Calculated properties

Within r2SCAN, K4AtO6 [No. 167] is found to have a total DOS at the Fermi energy calculated with SOC of 0.55 per eV per atom.

Within r2SCAN, WNb2Ta [No. 123] is found to have a total DOS at the Fermi energy calculated with SOC of 1.10 per eV per atom and a SOC-corrected cohesive energy of 6.95 eV per atom.

AgSbSe3 [C2/m] was studied in r²SCAN+rVV10, where its total DOS at the Fermi energy calculated with SOC equals 0.57 per eV per atom.

PbIn2Eu [No. 123] was studied in r2SCAN, where its total DOS at the Fermi energy calculated with SOC equals 0.61 per eV per atom.

Within r2SCAN, Sc2PtSe [Cmcm] is found to have a total DOS at the Fermi energy calculated with SOC of 0.54 per eV per atom.

Pt4PdSe8 [No. 166] was studied in r2SCAN, where its total DOS at the Fermi energy calculated with SOC equals 0.16 per eV per atom.

Tl2MgUTe4 [P2/m] was studied in r²SCAN+rVV10, where its total DOS at the Fermi energy calculated with SOC equals 0.30 per eV per atom.

AuPt3Ba2Ge4 [No. 115] was studied in r2SCAN, where its total DOS at the Fermi energy calculated with SOC equals 0.49 per eV per atom.

Within r2SCAN, YAu6Sn [C2/m] is found to have a total DOS at the Fermi energy calculated with SOC of 0.24 per eV per atom.

Within r²SCAN+rVV10, Pt3PdSe8 [No. 166] is found to have a total DOS at the Fermi energy calculated with SOC of 0.07 per eV per atom.

Within r2SCAN, Ag4Pt3 [No. 12] is found to have a total DOS at the Fermi energy calculated with SOC of 0.41 per eV per atom.

Bi2PdSr4Sb2 [No. 12] was studied in r²SCAN+rVV10, where its total DOS at the Fermi energy calculated with SOC equals 0.10 per eV per atom.

Sc4CuAu2Ga [R-3m] was studied in r2SCAN, where its total DOS at the Fermi energy calculated with SOC equals 0.61 per eV per atom.

TiUNaS4 [No. 74] was studied in r2SCAN, where its total DOS at the Fermi energy calculated with SOC equals 0.50 per eV per atom.

Within r²SCAN+rVV10, Zr4InTe8 [No. 166] is found to have a total DOS at the Fermi energy calculated with SOC of 0.36 per eV per atom.

Within r2SCAN, HgPt4Eu [No. 216] is found to have a total DOS at the Fermi energy calculated with SOC of 1.05 per eV per atom.